Simulation summary

intermediate in the oxidative addition reaction RuH2(PF3)3 + H2 → RuH4(PF3)3 in the gas phase, total spin 0, having both the existing and the new bonds / ωB97X-D3(BJ) / H-H distance (bond that the reaction breaks): 0.86 Å / H-H Mayer bond order (bond that the reaction breaks): 0.63 / Ru-H distance (shorter bond that the reaction forms): 1.76 Å / Ru-H Mayer bond order (shorter bond that the reaction forms): 0.35 / Ru-H distance (longer bond that the reaction forms): 1.77 Å / Ru-H Mayer bond order (longer bond that the reaction forms): 0.33
the gas-phase abstraction Si2H6 + H → SiH3SiH2 + H2 / ωB97X-D3(BJ) / H-H distance (new bond in the second product): 0.76 Å / H-H Mayer bond order (new bond in the second product): 1.00
reactant complex (RC) of the silylation AlH(CH3)2(g) + SiH2Cl2(g) → Al(SiHCl2)(CH3)2(g) + H2(g), spin singlet / ωB97X-D3(BJ) / H-H distance (bond that the reaction forms): 2.34 Å / H-H Mayer bond order (bond that the reaction forms): 0.00
an intermediate of the gas-phase oxidative addition Mo(CH2CHCH2)Cp(CO) + H2 → MoH2(CH2CHCH2)Cp(CO), singlet, with both the old and the new bonds / ωB97X-D3(BJ) / H-H distance (bond that the reaction breaks): 0.94 Å / H-H Mayer bond order (bond that the reaction breaks): 0.48 / Mo-H distance (bond that the reaction forms): 1.76 Å
gas-phase addition pathway from MoO2F2 + H2 to MoH(O)(OH)F2 / ωB97X-D3(BJ) / H-H distance (broken bond, in the product): 2.49 Å / H-H Mayer bond order (broken bond, in the product): 0.00 / Mo-H distance (new bond in the product): 1.68 Å / Mo-H Mayer bond order (new bond in the product): 0.93 / H-O distance (new bond in the product): 0.96 Å / H-O Mayer bond order (new bond in the product): 0.95
the transition state of the gas-phase oxidative addition RhCl(CO) + H2 → RhH2Cl(CO), singlet path / ωB97X-D3(BJ) (remark: spin-contaminated) / H-H distance (breaking bond): 0.76 Å / H-H Mayer bond order (breaking bond): 1.00 / Rh-H distance (forming bond): 5.29 Å / Rh-H Mayer bond order (forming bond): 0.00
oxidative addition CuCl(g) + H2(g) → CuH2Cl(g) / ωB97X-D3(BJ) (remark: a species has a lower, rearranged form; a species is a high-lying triplet, not what would really form) / H-H distance (broken bond, in the product): 2.93 Å / H-H Mayer bond order (broken bond, in the product): 0.00 / Cu-H distance (new bond in the product): 1.57 Å / Cu-H Mayer bond order (new bond in the product): 0.67 / Hirshfeld charge on the Cu in the product: 0.44 e
transition state of the gas-phase oxidative addition Rh(acac)(cod) + H2 → RhH2(acac)(cod), singlet path; acac: acetylacetonate, cod: 1,5-cyclooctadiene / ωB97X-D3(BJ) / H-H distance (breaking bond): 1.17 Å / H-H Mayer bond order (breaking bond): 0.36 / Rh-H distance (shorter forming bond): 1.57 Å / Rh-H Mayer bond order (shorter forming bond): 0.62 / Rh-H distance (longer forming bond): 1.61 Å / Rh-H Mayer bond order (longer forming bond): 0.61
pre-reactive complex for the protonolysis reaction AlH(CH3)2 + HCOOH → Al(HCOO)(CH3)2 + H2 in the gas phase, spin singlet / ωB97X-D3(BJ) / H-H distance (bond that the reaction forms): 1.34 Å / H-H Mayer bond order (bond that the reaction forms): 0.23
gas-phase oxidative addition IrCp + H2 → IrH2Cp / ωB97X-D3(BJ) / H-H distance (broken bond, in the product): 2.08 Å / H-H Mayer bond order (broken bond, in the product): 0.02 / Ir-H distance (new bond in the product): 1.61 Å / Ir-H Mayer bond order (new bond in the product): 0.92 / Hirshfeld charge on the Ir in the product: 0.07 e
gas-phase addition pathway from WOF4 + H2 to WH(OH)F4 / ωB97X-D3(BJ) / H-H distance (broken bond, in the product): 3.87 Å / H-H Mayer bond order (broken bond, in the product): 0.00 / W-H distance (new bond in the product): 1.70 Å / W-H Mayer bond order (new bond in the product): 0.95 / H-O distance (new bond in the product): 0.97 Å / H-O Mayer bond order (new bond in the product): 0.93
gas-phase addition pathway from MoO2Cl2 + H2 to MoH(O)(OH)Cl2 / ωB97X-D3(BJ) / H-H distance (broken bond, in the product): 4.01 Å / H-H Mayer bond order (broken bond, in the product): 0.00 / Mo-H distance (new bond in the product): 1.66 Å / Mo-H Mayer bond order (new bond in the product): 0.91 / H-O distance (new bond in the product): 0.97 Å / H-O Mayer bond order (new bond in the product): 0.94
the gas-phase oxidative addition Rh(C2H4)Cp + H2 → RhH2(C2H4)Cp / ωB97X-D3(BJ) / H-H distance (broken bond, in the product): 1.71 Å / H-H Mayer bond order (broken bond, in the product): 0.07 / Rh-H distance (new bond in the product): 1.54 Å / Rh-H Mayer bond order (new bond in the product): 0.84 / Hirshfeld charge on the Rh in the product: 0.30 e
transition state of the gas-phase protolysis SiH3N(CH3)2 + N2H4 → SiH2(N(CH3)2)(NHNH2) + H2, on the S = 0 spin surface / ωB97X-D3(BJ) / H-H distance (forming bond): 1.12 Å / H-H Mayer bond order (forming bond): 0.43
gas-phase oxidative addition Rh(Me-amd)(CO)2 + H2 → RhH2(Me-amd)(CO)2, Me-amd: N,N'-dimethylacetamidinate / ωB97X-D3(BJ) / H-H distance (broken bond, in the product): 2.06 Å / H-H Mayer bond order (broken bond, in the product): 0.00 / Rh-H distance (new bond in the product): 1.56 Å / Rh-H Mayer bond order (new bond in the product): 0.92 / Hirshfeld charge on the Rh in the product: 0.29 e
oxidative addition IrH(PF3)3(g) + H2(g) → IrH3(PF3)3(g) / ωB97X-D3(BJ) / H-H distance (broken bond, in the product): 2.13 Å / H-H Mayer bond order (broken bond, in the product): 0.04 / Ir-H distance (new bond in the product): 1.62 Å / Ir-H Mayer bond order (new bond in the product): 0.77 / Hirshfeld charge on the Ir in the product: -0.18 e